1. hexagonal Y6FeSb2 in P-62m, #189: r²SCAN calculated band gap 0.00 eV
2. rhombohedral BaZn(CO3)2 in R-3, #148: r2SCAN+rVV10 bulk modulus 83 GPa
3. (112)-oriented orthorhombic Y2ZnSi3 surface in Imm2, #44: r²SCAN surface energy 1.07 J/m2
4. tetragonal Ga2SiS in I-42d, #122: AFQMC on cohesion (against r2SCAN) correction by AFQMC to the cohesive energy 0.09 eV per atom
5. orthorhombic Mn3V2O8 in Cmce, #64: r2SCAN+U bipolar splitting 0.00 eV
6. ScTi2Co3 in P4/mmm: r²SCAN formation energy -0.39 eV/atom
7. 1T-Li2NiO2: r2SCAN+U magnetic moment 0.00 μB/atom
8. Cu(C4H4N2)(NO3)2·2H2O in C2/c: r2SCAN+rVV10 bulk modulus 29 GPa
9. triclinic CoSeO4·5H2O in P-1, #2: r2SCAN+rVV10 shear modulus 17 GPa, Young's modulus 45 GPa
10. hexagonal TiS in P-6m2, #187: r²SCAN shear modulus 106.8 GPa, Young's modulus 259 GPa
11. monoclinic Ni2GaGe in P21, #4: r2SCAN+rVV10 density 8.80 g/cm³, energy above competing phases 53 meV/atom, cohesive energy 4.52 eV/atom, states at Fermi level 0.42 per eV per atom
12. Mg3WN4 in Pmn21: HSE06 calculated least direct gap 4.98 eV, calculated band gap with spin-orbit coupling 4.81 eV
13. (110)-oriented monoclinic Ca2Cu2Si surface in C2/c, #15: r²SCAN surface energy 0.82 J/m2
14. (100)-oriented orthorhombic AsPO4 surface in Pnma, #62: r2SCAN+rVV10 surface energy 0.53 J/m2
15. triclinic Ba4Ti11O26 in P1, #1: r2SCAN+U volume 13.1 Å³/atom
16. orthorhombic V3GeN in Cmcm, #63: r²SCAN density 6.78 g/cm³, energy above competing phases 15 meV/atom, cohesive energy 5.34 eV/atom, states at Fermi level 0.73 per eV per atom